Calculations on the O_P-O_P associate in indium phosphide InP (charge +2, C2v symmetry, local vibrational mode: the 2nd highest of 6, shared by the defect's O and O) with DFT-r2SCAN (remark: the structure may be metastable in r2SCAN) yield a share of the mode's kinetic energy (on the other of the defect's two O) of 0.45, a share of the mode's kinetic energy (on one of the defect's two O) of 0.42 and an angle of the motion from a ⟨110⟩ direction (for the other of the defect's two O) of 0 degrees.
Calculations on Oᵢ in gallium nitride GaN (charge -2, C3v symmetry, local vibrational mode: the 3rd highest of 3 found about its light atoms, degenerate, in a phonon gap) with DFT-r2SCAN yield a share of the mode's kinetic energy (on the defect's O) of 0.21, a share of the mode's kinetic energy (on an N 2.36 Å from the defect's O) of 0.20, a share of the mode's kinetic energy (on a nearby N, the highest in share of 3 such) of 0.12, a share of the mode's kinetic energy (on a nearby N, the 2nd highest in share of 3 such) of 0.11, a share of the mode's kinetic energy (on a nearby N, the 3rd highest in share of 3 such) of 0.06 and an angle of the motion from the c axis (for the defect's O) of 73 degrees.
With DFT-r2SCAN, we obtain for N on Se's site next to Re on W's site in 2H-WSe2 (space group P63/mmc) (2H polytype, at the measured lattice, charge 0, Cs symmetry, local vibrational mode: the 2nd highest of 4) a share of the mode's kinetic energy (on the defect's N) of 0.97, a share of the mode's kinetic energy (on a W 2.01 Å from the defect's N) of 0.02 and an angle of the motion from the c axis (for the defect's N) of 72 degrees.
With DFT-r2SCAN, we obtain for the P_Si-C_Si associate in zinc-blende SiC (3C polytype, charge +1, Cs symmetry, local vibrational mode: the 3rd highest of 6, mostly of atoms other than the defect's C and P, in a phonon gap) a share of the mode's kinetic energy (on a C 1.72 Å from the defect's C) of 0.03.